formula & space group & case & method & remark & result & measured \\
\hline
Bi2AlS4Cl & C2/m & - & PBEsol & - & average electron effective mass 0.35 mₑ & - \\
Ru2O2BrCl3 & C2 & - & r²SCAN+rVV10 & - & atomic volume 19 Å3/atom & - \\
HgCdSTe & R3m & cell parameters taken from HgZnSTe & PBEsol & - & density of states N(E) averaged over approximately EF ± 0.2 eV 0.054 states/eV per atom & - \\
cubic CaSiO3 perovskite & Pm-3m & -4.5% uniaxial strain along [001], other dimensions held & HSE06 & - & average electron effective mass 0.41 mₑ & - \\
ZrMo5 & Cmmm & - & PBEsol & - & Debye temperature derived from elastic moduli 422.2 K & - \\
beryllium monoxide & P42/mnm & -2% strain applied along the [100] axis & HSE06 & - & calculated minimum direct band gap 9.270 eV; hole effective mass mh* harmonically averaged over directions 1.310 mₑ; E_strain 2.686 meV per atom; tension-positive uniaxial stress -5.732 GPa & unstrained BeO (P63mc): band gap = 10.6 eV \\
Lu2WMo & P4mm & - & r²SCAN & - & atomic volume 22 Å3/atom & - \\
MgMnPt2N & P4/mmm & - & LDA & not the ground state; doubtful: it includes the strain energy of another functional's geometry & E_f -0.2 eV/atom & - \\
HfSiGe2O8 & P-1 & P-1 site ordering, fraction of unlike pairs = 50% & MACE-MPA-0 (machine-learned potential) & - & atomic volume 10 Å3/atom & - \\
EuFCl & P4/nmm & +2% strain applied along the [001] axis & PBEsol & - & atomic volume 19 Å3/atom & - \\
TiSnPtS6 & P3m1 & - & r²SCAN+rVV10 & - & hole effective mass mh* harmonically averaged over directions 1.413 mₑ & - \\
YGe & P63/mmc & initial structure: wurtzite & PBEsol & - & density of states N(E) averaged over approximately EF ± 0.2 eV 1.244 states/eV per atom; average Fermi velocity 2.716 10⁵ m/s; ΔE (vs. Cmcm phase) 668.6 meV per atom & - \\